Calculated properties

r2SCAN+U gives eldfellite-type NaV(SO<sub>4</sub>)<sub>2</sub> a net magnetization of 0.00 Bohr magnetons per atom.